## amorphous In-Ga-Zn oxide (In:Ga:Zn = 1:1:4), O atom (bonded to 4 Zn; 2.73 Å from the defect) at an O vacancy holding one H (charge +1; as H on metal; the missing O was bonded to 4 Zn; nearest metals Zn at 1.9 Å, Zn at 2.1 Å, Zn at 2.4 Å, Zn at 2.8 Å and Zn at 2.9 Å)
HSE06 on r2SCAN geometries results
remark: such values missed their lab check; a learned potential made the glass
C_Q (e²qQ/h) of ¹⁷O: -3.45 MHz

## amorphous In-Ga-Zn oxide (In:Ga:Zn = 1:1:2), O atom (bonded to 2 Ga and 2 Zn; 2.51 Å from the defect) at interstitial H (charge -1; as H on metal; nearest metals Zn at 1.7 Å, Ga at 1.7 Å, Zn at 2.9 Å, Zn at 3.0 Å and In at 3.3 Å)
HSE06 on r2SCAN geometries results
remark: such values missed their lab check; a learned potential made the glass; usually not the lowest form at this charge; includes a lasting rearrangement of the glass
C_Q (e²qQ/h) of ¹⁷O: 2.91 MHz

## amorphous Ga2O3, O atom (bonded to 3 Ga; to 2 Ga without the defect; 3.43 Å from the defect) at an O vacancy (charge 0; the missing O was bonded to 3 Ga; nearest metals Ga at 1.3 Å, Ga at 1.7 Å, Ga at 2.4 Å, Ga at 3.3 Å and Ga at 3.7 Å)
r2SCAN meta-GGA results
remark: such values missed their lab check; a learned potential made the glass
C_Q (e²qQ/h) of ¹⁷O: 4.91 MHz
η (EFG): 0.45

## a-InGaZnO (In:Ga:Zn = 2:3:1), O atom (bonded to 3 Ga; 2.75 Å from the defect) at an O vacancy (charge 0; the missing O was bonded to 1 In and 2 Ga; nearest metals In at 1.4 Å, Ga at 2.0 Å, Ga at 2.5 Å, Zn at 3.5 Å and Ga at 3.5 Å)
r2SCAN meta-GGA results
remark: such values missed their lab check; a learned potential made the glass
C_Q (e²qQ/h) of ¹⁷O: 5.28 MHz
η (EFG): 0.36

## amorphous In-Ga-Zn oxide (In:Ga:Zn = 2:2:1), O atom (bonded to 1 In, 1 Ga and 1 Zn at 1.89 to 2.07 Å), defect-free, quenched sample 4
r2SCAN with semicore states results
remark: such values missed their lab check; a learned potential made the glass
C_Q (e²qQ/h) of ¹⁷O: 3.34 MHz

## amorphous In-Zn oxide (In:Zn = 2:1), O atom (neighbours Zn at 2.05 Å (which has 4 O), In at 2.05 Å (5 O), Zn at 2.07 Å (4 O), In at 2.28 Å (5 O); 2.5 Å from the defect) at an O vacancy (charge +2; the missing O was bonded to 1 In and 3 Zn; nearest metals Zn at 2.0 Å, Zn at 2.0 Å, Zn at 2.3 Å, In at 2.7 Å and In at 3.3 Å)
HSE06 on r2SCAN geometries results
remark: such values missed their lab check; a learned potential made the glass; the sign means little, as η is near 1
C_Q (e²qQ/h) of ¹⁷O: 2.50 MHz
η (EFG): 0.97

## low-density non-crystalline InGaZnO4 (mass density 5.53 g/cm³), O atom (bonded to 2 In and 1 Zn; 2.88 Å from the defect) at interstitial H (charge +1; as a hydroxyl; nearest metals Zn at 2.5 Å, Zn at 2.5 Å, In at 2.8 Å, Zn at 3.4 Å and In at 3.5 Å)
LAK on r2SCAN geometries results
remark: such values missed their lab check; a learned potential made the glass
C_Q (e²qQ/h) of ¹⁷O: 4.55 MHz

## a-InGaO (In:Ga = 1:1), O atom (bonded to 4 In; 3.72 Å from the defect) (the lower in coupling of 2 such) at interstitial H (charge -1; as a hydroxyl; nearest metals In at 2.7 Å, In at 2.7 Å, Ga at 2.9 Å, In at 3.0 Å and In at 3.0 Å)
r2SCAN meta-GGA results
remark: such values missed their lab check; a learned potential made the glass; metals trap two of the electrons, and in HSE06 such forms are almost never as stable as charge +1
C_Q (e²qQ/h) of ¹⁷O: -1.83 MHz
η (EFG): 0.60

## a-InGaZnO (In:Ga:Zn = 2:1:2), O atom (of a hydroxyl; neighbours Ga at 2.04 Å (which has 5 O), Ga at 2.07 Å (5 O), Zn at 2.13 Å (5 O); H at 0.974 Å; 0.97 Å from the defect) at interstitial H (charge +1; as a hydroxyl; nearest metals Ga at 2.3 Å, Zn at 2.4 Å, Ga at 2.5 Å, Ga at 2.9 Å and In at 3.3 Å)
LAK on r2SCAN geometries results
remark: such values missed their lab check; a learned potential made the glass; includes a lasting rearrangement of the glass
C_Q (e²qQ/h) of ¹⁷O: -5.30 MHz
η (EFG): 0.53

## a-InGaZnO (In:Ga:Zn = 1:3:6), O atom (bonded to 2 In and 1 Zn; 3.02 Å from the defect) at an O vacancy (charge 0; the missing O was bonded to 2 In, 1 Ga and 1 Zn; nearest metals Zn at 1.8 Å, In at 1.8 Å, Ga at 2.3 Å, In at 2.6 Å and Zn at 3.3 Å)
r2SCAN meta-GGA results
remark: such values missed their lab check; a learned potential made the glass; it may ionize in a larger cell
C_Q (e²qQ/h) of ¹⁷O: 3.12 MHz
η (EFG): 0.82

## a-InGaZnO (In:Ga:Zn = 4:2:3), O atom (bonded to 2 In and 1 Ga; 3.48 Å from the defect) at interstitial H (charge +1; as a hydroxyl; nearest metals Zn at 2.5 Å, In at 2.6 Å, In at 2.9 Å, In at 3.1 Å and Ga at 3.2 Å)
HSE06 on r2SCAN geometries results
remark: such values missed their lab check; a learned potential made the glass
C_Q (e²qQ/h) of ¹⁷O: -3.64 MHz

## a-InGaZnO (In:Ga:Zn = 10:1:1), O atom (bonded to 4 In; 3.28 Å from the defect) at an O vacancy (charge 0; the missing O was bonded to 3 In; nearest metals In at 1.5 Å, In at 1.9 Å, In at 2.6 Å, In at 3.0 Å and In at 3.5 Å)
LAK on r2SCAN geometries results
remark: such values missed their lab check; a learned potential made the glass
C_Q (e²qQ/h) of ¹⁷O: 2.98 MHz